Computed values

With HSE06 + SOC, we obtain for electron carriers in rhombohedral bismuth telluride in No. 166 a highest power factor normalised by the relaxation time at room temperature of 6.1 ×10¹⁰ W/(m K² s), a highest power factor normalised by the relaxation time at 600 K of 10 ×10¹⁰ W/(m K² s) and a highest power factor normalised by the relaxation time at 900 K of 25 ×10¹⁰ W/(m K² s).

Calculations on electron carriers in Na2U2SiO8F2 in No. 141 with r²SCAN + SOC (remark: The electrons are so heavy that they may hop rather than move in bands, which the calculation assumes) yield a highest power factor normalised by the relaxation time at room temperature of 4.7 ×10¹⁰ W/(m K² s), a highest power factor normalised by the relaxation time at 600 K of 3.3 ×10¹⁰ W/(m K² s) and a highest power factor normalised by the relaxation time at 900 K of 2.5 ×10¹⁰ W/(m K² s).

With r²SCAN + SOC, we obtain for electron carriers in calcium orthostannate in No. 64 a highest power factor normalised by the relaxation time at room temperature of 2.8 ×10¹⁰ W/(m K² s), a highest power factor normalised by the relaxation time at 600 K of 7.6 ×10¹⁰ W/(m K² s) and a highest power factor normalised by the relaxation time at 900 K of 14 ×10¹⁰ W/(m K² s).

Calculations on electrons in Y4N2SeS2 in C2/m with r²SCAN + SOC yield a highest power factor normalised by the relaxation time at room temperature of 8.7 ×10¹⁰ W/(m K² s), a highest power factor normalised by the relaxation time at 600 K of 18 ×10¹⁰ W/(m K² s) and a highest power factor normalised by the relaxation time at 900 K of 25 ×10¹⁰ W/(m K² s).